First-principles data

α-cristobalite SiO2(101) with 4.9 single silanols per nm², band of the antisymmetric Ru-C stretch of CH bonded to two C and Ru (mixed with the skeletal bend at CH bonded to two C and Ru; one mode per cell) at the reacting site before the step O-Ru(C5H5)* + HCOOH → O-Ru(O2CH)* + CpH (earlier: RuCp2 binds at O-H and loses Cp as CpH), 1.6 nm² cell
functional: PBEsol
mean length of the stretching bonds: 2.078 Å